Calculated properties

Formula	Symmetry	Method	Absorption threshold for vertical transitions at α = 1 μm⁻¹ [eV]	Calculated absorption onset relative to the band gap [eV]	Absorption threshold for vertical transitions at α = 10 μm⁻¹ [eV]	α at 589 nm (direct transitions only) [per μm]	Ideal solar cell efficiency for a 0.5 μm thick absorber with direct absorption only [%]
MgAu2O4	I41/a	r2SCAN shifted to the HSE06 gap	3.32	0.37	3.73	0.00	2.6
rhombohedral Rb2PbCr2O8	R-3m	r2SCAN shifted to the HSE06 gap	3.86	0.23	3.89	0.00	0.1
monoclinic C4H8F2O6Pb2S2	C2/c	r2SCAN shifted to the HSE06 gap+SOC	5.35	0.04	5.40	0.00	0.0
henmilite Ca2Cu[B(OH)4]2(OH)4	P-1	r2SCAN shifted to the HSE06 gap	5.53	1.40	6.18	0.00	0.0
triclinic C16H16Cl2N4	P-1	r2SCAN+rVV10 shifted to the HSE06 gap	3.68	0.00	3.72	0.00	0.6
triclinic C15H13ClN2O2	P-1	r2SCAN+rVV10 shifted to the HSE06 gap	3.51	0.05	3.52	0.00	1.2
Pu(NO2)3	R3m	r2SCAN shifted to the HSE06 gap	3.18	0.04	3.91	0.00	2.6
orthorhombic Ac2NpO6	Pnnm	r2SCAN shifted to the HSE06 gap	4.89	0.83	5.21	0.00	0.0
monoclinic (H3O)2SO4·6H2O	Cc	r2SCAN+rVV10 shifted to the HSE06 gap	8.10	0.94	9.08	0.00	0.0
tetragonal ordered Ba0.2Sr0.4Ca0.4F2	I4/mmm	r2SCAN shifted to the HSE06 gap	8.79	0.15	9.73	0.00	0.0
trigonal NaTlNpF6	P-31c	r2SCAN shifted to the HSE06 gap	6.26	2.10	8.09	0.00	0.0
Mg2Si5N8	Cc	r2SCAN shifted to the HSE06 gap	5.60	0.92	6.39	0.00	0.0